DFT results

At the rVV10 level, PtSeSO8 (space group Cm) (biaxially strained by +0.8% in the (010) plane) (remark: without LO-TO splitting) shows a top optical phonon of 1249 cm-1.

At the r²SCAN level, Ga3AlPAs3 (space group Pmm2) (remark: without LO-TO splitting) shows a top optical phonon of 418 cm-1.

At the r²SCAN level, the Hf-In-Ga compound Hf4InGa (space group C2/m) (remark: doubtful: it relaxed to a cell whose proportions differ from the given one's by over 8%; without LO-TO splitting) shows a top optical phonon of 190 cm-1.

At the PET-MAD-S 1.6 (machine-learned potential) level, the Nb-Ru compound NbRu7 (space group Fmm2) (remark: without LO-TO splitting) shows a top optical phonon of 240 cm-1.

At the GGA-PBEsol level, SnSi7 (space group P-4m2) (remark: without LO-TO splitting) shows a top optical phonon of 485 cm-1.

According to HSE, InBSb2 (space group Pmm2) (remark: without LO-TO splitting) has a top optical phonon of 214 cm-1.

At the GGA-PBEsol level, SrPd2In (space group R-3m) (remark: without LO-TO splitting) shows a top optical phonon of 192 cm-1.

According to PET-OMat-S (machine-learned potential), the Ru-Ni-Ag-Al compound RuNiAgAl2 (space group I4mm) (remark: without LO-TO splitting) has a top optical phonon of 335 cm-1.

At the r²SCAN level, the iron zinc germanide Fe6ZnGe (space group P4/mmm) ((001) in-plane biaxial strain of +1.6%, no out-of-plane cell relaxation) (remark: without LO-TO splitting) shows a top optical phonon of 292 cm-1.

According to MACE-MPA-0 (machine-learned potential), the gold tin antimonide Au2SnSb (space group R-3m) (remark: without LO-TO splitting) has a top optical phonon of 94 cm-1.

According to PET-OMAD-S (machine-learned potential), Al4N2PAs (space group Pm) (remark: without LO-TO splitting) has a top optical phonon of 636 cm-1.

According to r²SCAN, CdZn4SSe4 (space group Imm2) (remark: without LO-TO splitting) has a top optical phonon of 295 cm-1.

At the r²SCAN level, the yttrium manganese gallium carbide YMn2Ga2C (space group P4/mmm) (-2% [100] uniaxial strain) (remark: without LO-TO splitting) shows a top optical phonon of 584 cm-1.

At the r²SCAN level, Sc2Pd2HgAu (space group Amm2) (remark: without LO-TO splitting) shows a top optical phonon of 241 cm-1.

At the HSE level, the cadmium mercury zinc sulfide Cd2Hg2ZnS5 (space group R3m) ((0001) in-plane biaxial strain of +1.5%, no out-of-plane cell relaxation) (remark: without LO-TO splitting) shows a top optical phonon of 312 cm-1.

According to GGA-PBEsol, Ti3Mn (space group Immm) (at 3 GPa) (remark: without LO-TO splitting) has a top optical phonon of 281 cm-1.

According to GGA-PBEsol, the Zr-Rh-Ni-In compound ZrRhNiIn (space group F-43m) (remark: without LO-TO splitting) has a top optical phonon of 190 cm-1.

At the HSE level, CaPdAl6 (space group P4/mmm) (remark: without LO-TO splitting) shows a top optical phonon of 408 cm-1.

At the HSE level, Ba2SnPbO6 (space group C2/m) (remark: without LO-TO splitting) shows a top optical phonon of 717 cm-1.

At the SevenNet-0 (machine-learned potential) level, the scandium copper nickel boride ScCu2NiB (space group P4/mmm) (remark: without LO-TO splitting) shows a top optical phonon of 570 cm-1.

According to PET-OMAD-S+D3(BJ) (machine-learned potential), In2Ga4NP4As (space group P1) (biaxially strained by -0.5% in the (100) plane) (remark: without LO-TO splitting) has a top optical phonon of 551 cm-1.

At the PET-OMAD-S+D3(BJ) (machine-learned potential) level, the magnesium lithium vanadium oxide MgLiVO4 (space group Cmcm) (pressurized to 5 GPa) (remark: without LO-TO splitting) shows a top optical phonon of 928 cm-1.

At the r²SCAN level, Rb2Li2GeO4 (space group C2/m) (remark: without LO-TO splitting) shows a top optical phonon of 736 cm-1.

According to PET-MAD-S 1.6 (machine-learned potential), the zirconium germanide Zr2Ge (space group P4/nmm) (remark: without LO-TO splitting) has a top optical phonon of 257 cm-1.